At the LAK on r2SCAN geometries level, an In atom (bonded to 6 O; 3.15 Å from the defect) at interstitial H (charge -1; as H on metal; nearest metals In at 1.8 Å, Zn at 1.9 Å, Zn at 2.1 Å, Zn at 2.3 Å and In at 3.2 Å) in a-InGaZnO4 obtained at a quenching rate of 3 K ps⁻¹ (remark: such values missed their lab check, which had only other elements; a learned potential made the glass; usually not the lowest form at this charge; includes a lasting rearrangement of the glass) shows a quadrupole coupling C_Q of ¹¹⁵In of -167 MHz.
According to ωB97M-V//r2SCAN+rVV10, the reaction O-H* + SiMe2(NMe2)2 → O-SiMe(NMe2)2* + CH4 (first ligand exchange) on α-cristobalite SiO2(101) surface with a single-silanol density of 4.9 nm⁻² (in-plane supercell area 1.63 nm²) (remark: not checked against measurements) has an adsorption energy before reaction (negative if bound) of -0.95 eV, a reaction energy (from the separated reactants to the separated products) of -1.98 eV, a reaction energy (from the separated reactants to the separated products, at the best site found) of -2.07 eV, a reaction energy (from the separated reactants to the adsorbed products, before desorption) of -2.17 eV and a desorption energy of the gaseous product of 0.19 eV.